{"compound": "isolated slab with 6 metal-atom layers built from bulk P21/c Hf0.5Zr0.5O2 in the (-111) orientation", "system": "Hf and Zr in alternate planes, with 2 H2O taken up on each face, doped with 1 Sr for Hf and 1 O vacancy per 44 Å² cell, dopants in the outermost cation layer at the face with the higher vacuum level before doping", "method": "r2SCAN on r2SCAN+rVV10 geometries", "remark": "the same calculation in r2SCAN+rVV10 missed its lab check", "E_seg (vs. film center, < 0 favorable) [eV per Sr]": -2.147}